Computed values

Calculations on V_O in baddeleyite-type hafnium oxide (lowest formation energy configuration for each q) with HSE06 hybrid DFT (remark: not checked against measurements) yield a lowest eigenvalue of the elastic dipole tensor in charge state 0 (positive for lattice expansion) of -2.5 eV, a median of the three elastic dipole tensor eigenvalues for the defect with charge 0 (positive when the crystal tends to expand) of -1.4 eV and a largest eigenvalue of the defect force-dipole tensor at charge 0 (positive when the defect expands the lattice) of -1.0 eV.

With r2SCAN meta-GGA, we obtain for F_i-B_Si in 4H-silicon carbide in P6_3mc, hexagonal (lowest formation energy configuration for each q) (remark: the pair may not be bound; not checked against measurements) a minimum eigenvalue of the elastic dipole tensor P(q = -2), electron chemical potential at the VBM (positive for a defect that expands the host) of 1.6 eV, an intermediate principal component of the defect elastic dipole in charge state -2, Fermi energy at the valence-band maximum, positive for a defect that expands the host of 1.8 eV and a maximum principal elastic dipole, charge -2, EF − E_VBM = 0 (positive for expansion) of 11.1 eV.

Calculations on Na_Al in w-aluminum nitride (lowest formation energy configuration for each q) with DD-r2SCAN (remark: not checked against measurements) yield a minimum eigenvalue of the elastic dipole tensor P(q = -2), electron chemical potential at the VBM (positive for a defect that expands the host) of -0.9 eV, an intermediate principal component of the defect elastic dipole in charge state -2, Fermi energy at the valence-band maximum, positive for a defect that expands the host of 22.9 eV and a maximum principal elastic dipole, charge -2, EF − E_VBM = 0 (positive for expansion) of 22.9 eV.

Calculations on H_i-Mg_Al in θ-alumina in C2/m, monoclinic (lowest formation energy configuration for each q) with HSE06 hybrid DFT (remark: the supercell may bias an open shell's anisotropy; not checked against measurements) yield a minimum eigenvalue of the elastic dipole tensor P(q = +1), electron chemical potential at the VBM (positive for a defect that expands the host) of 3.3 eV, an intermediate principal component of the defect elastic dipole in charge state +1, Fermi energy at the valence-band maximum, positive for a defect that expands the host of 11.5 eV and a maximum principal elastic dipole, charge +1, EF − E_VBM = 0 (positive for expansion) of 15.0 eV.

With DD-r2SCAN, we obtain for Be_Ga in wurtzite gallium nitride (lowest formation energy configuration for each q) (remark: not checked against measurements) a lowest eigenvalue of the elastic dipole tensor in charge state 0 (positive for lattice expansion) of -5.6 eV, a median of the three elastic dipole tensor eigenvalues for the defect with charge 0 (positive when the crystal tends to expand) of -5.6 eV and a largest eigenvalue of the defect force-dipole tensor at charge 0 (positive when the defect expands the lattice) of -1.2 eV.

With DD-r2SCAN, we obtain for As_i in diamond cubic silicon (lowest formation energy configuration for each q) a minimum eigenvalue of the elastic dipole tensor P(q = -1), electron chemical potential at the VBM (positive for a defect that expands the host) of 3.5 eV, an intermediate principal component of the defect elastic dipole in charge state -1, Fermi energy at the valence-band maximum, positive for a defect that expands the host of 6.2 eV and a maximum principal elastic dipole, charge -1, EF − E_VBM = 0 (positive for expansion) of 24.3 eV.

With DD-r2SCAN, we obtain for Mo_Ga in monoclinic gallium oxide (lowest formation energy configuration for each q) (remark: the supercell may bias an open shell's anisotropy; not checked against measurements) a minimum eigenvalue of the elastic dipole tensor P(q = +2), electron chemical potential at the VBM (positive for a defect that expands the host) of 2.5 eV, an intermediate principal component of the defect elastic dipole in charge state +2, Fermi energy at the valence-band maximum, positive for a defect that expands the host of 7.2 eV and a maximum principal elastic dipole, charge +2, EF − E_VBM = 0 (positive for expansion) of 8.0 eV.

Calculations on O_i-Si_La in hexagonal lanthanum oxide in P-3m1, trigonal (lowest formation energy configuration for each q) with r2SCAN meta-GGA (remark: not checked against measurements) yield a minimum eigenvalue of the elastic dipole tensor P(q = -1), electron chemical potential at the VBM (positive for a defect that expands the host) of -1.8 eV, an intermediate principal component of the defect elastic dipole in charge state -1, Fermi energy at the valence-band maximum, positive for a defect that expands the host of 2.2 eV and a maximum principal elastic dipole, charge -1, EF − E_VBM = 0 (positive for expansion) of 8.8 eV.